First-principles data

Task: estimate the r2SCAN+D3(BJ) result for Al2GaSe3 in C2/m (remark: doubtful).
Answer: mean electron effective mass 0.33 m_e